DFT results

amorphous InGaZnO4, Zn atom (bonded to 4 O; 3.48 Å from the defect) at interstitial H (charge -1; as H on metal; nearest metals Zn at 1.7 Å, Zn at 1.8 Å, Ga at 3.0 Å, Ga at 3.0 Å and Zn at 3.2 Å)
functional: HSE06 on r2SCAN geometries
remark: such values missed their lab check; a learned potential made the glass; usually not the lowest form at this charge
nuclear quadrupole coupling constant C_Q of ⁶⁷Zn: -19.8 MHz